Computed values

At the PBEsol level, VMoCSi (P3m1) shows an elastic-constant Debye temperature TD of 607.4 K.
According to PBEsol, HfNbC2 (P4/nmm) (2 + 2 superlattice) has an elastic-constant Debye temperature TD of 645.1 K.
At the PBEsol level, AlWMoNi (F-43m) shows an elastic-constant Debye temperature TD of 348.6 K.
At the PBEsol level, Sr3CdO4 (Pm-3m) shows an elastic-constant Debye temperature TD of 423.0 K.
According to PBEsol, Sn4Te3Se (Pm-3m) has an elastic-constant Debye temperature TD of 224.0 K.
At the PBEsol level, AlBN2 (P-4m2) shows an elastic-constant Debye temperature TD of 1205 K.
At the PBEsol level, GaBP2 (P-4m2) shows an elastic-constant Debye temperature TD of 618.9 K.
According to PBEsol, AlNbC2 (P3m1) has an elastic-constant Debye temperature TD of 551.6 K.
According to PBEsol, Ga2PSb (P3m1) has an elastic-constant Debye temperature TD of 308.7 K.
At the PBEsol level, B2 BePd (Pm-3m) shows an elastic-constant Debye temperature TD of 431.2 K.
At the PBEsol level, gamma-TiAl (at 4 gigapascals) shows an elastic-constant Debye temperature TD of 573.0 K.
At the r²SCAN level, HfWSi (P3m1) shows an elastic-constant Debye temperature TD of 214.7 K.
At the PBEsol level, Ba3PbSe4 (Pm-3m) shows an elastic-constant Debye temperature TD of 201.9 K.
At the LDA level, K4SeS (P4/mmm) shows an elastic-constant Debye temperature TD of 218.0 K.
At the PBEsol level, chalcopyrite AgAlTe2 shows an elastic-constant Debye temperature TD of 194.2 K.
At the PBEsol level, LiYSe2 (R-3m) shows an elastic-constant Debye temperature TD of 286.8 K.
According to PET-OMAD-S (machine-learned potential), Li4I3Br (Pm-3m) has an elastic-constant Debye temperature TD of 219.2 K.
According to PBEsol, In4P3Sb (I-42m) has an elastic-constant Debye temperature TD of 260.9 K.
According to PET-OMAD-S (machine-learned potential), CdHgSe2 (P-4m2) has an elastic-constant Debye temperature TD of 160.9 K.
According to PBEsol, TaIrCo2 (P4/mmm) has an elastic-constant Debye temperature TD of 454.4 K.
At the r²SCAN level, Cu2RhAg (P3m1) shows an elastic-constant Debye temperature TD of 323.1 K.
At the PBEsol level, Zn2SeO (P-4m2) shows an elastic-constant Debye temperature TD of 301.6 K.
At the PBE level, Rb3AgBr4 (Pm-3m) shows an elastic-constant Debye temperature TD of 133.8 K.
At the PBEsol level, chalcopyrite LiAlTe2 shows an elastic-constant Debye temperature TD of 187.7 K.